Nd2Au5Zn5 [Pmmm], (012) surface
functional: r²SCAN
specific surface energy: 1.12 J/m^2

HfGeSe [P4/nmm, tetragonal]
functional: r²SCAN
specific surface energy of the easiest face in its most favourable termination: 0.27 J/m^2
work function of the most stable termination of the lowest-energy surface: 4.69 eV

Pd32C [P-43m, cubic], non-spin-polarized
functional: r²SCAN
density: 11.61 g/cc
E_coh: 4.16 eV atom⁻¹
Fermi-level density of states: 1.943 per eV per atom

Li3Y2Rh4 [P-3m1]
functional: r²SCAN
density: 6.88 g/cc
energy above the lowest-energy combination of other phases: 124 meV atom⁻¹
E_coh: 4.25 eV atom⁻¹
Fermi-level density of states: 0.69 per eV per atom